| compound | space group | case | method | remark | result |
|---|---|---|---|---|---|
| InGaSb2 | F-43m, #216 | - | r²SCAN | doubtful: it includes the strain energy of another functional's geometry | formation energy -0.21 eV per atom |
| TiSi2C3 | P63mc | - | GGA-PBE | doubtful | mean electronic dielectric constant ε∞ 11.18; directionally averaged long-wavelength refractive index 3.344 |
| Lu2YSc3O9 | P3m1 | -3% biaxial strain in the (0001) plane | r²SCAN | - | cell volume per atom 11.8 Å^3/atom |
| CuAgCl2 | P3m1, #156 | - | GGA-PBEsol | - | formation energy -0.40 eV per atom |
| Pt4SiGe3 | Pm, #6 | ε_biax = +1% in the (001) plane | PET-MAD-S 1.6 (machine-learned potential) | - | energy relative to the unstrained structure 1.997 meV per atom; average in-plane stress (σxx + σyy)/2 (tensile > 0) 1.952 GPa |
| TiCdN2 | R-3m, #166 | ε_biax = +1.6% in the (0001) plane | PET-OMat-S (machine-learned potential) | - | energy relative to the unstrained structure 7.717 meV per atom; average in-plane stress (σxx + σyy)/2 (tensile > 0) 6.487 GPa |
| AlV2 | P42/mnm, #136 | - | GGA-PBE | without LO-TO splitting | highest Γ-point phonon frequency 462 cm^-1 |
| In4AsPSb2 | Pm, #6 | - | revPBE+D3 | - | calculated bandgap 0.00 eV |